Within revPBE, MnPdNi₆ intermetallic in P4/mmm, No. 123 (remark: doubtful: it includes the strain energy of another functional's geometry) is found to have a formation energy of -0.04 eV/atom.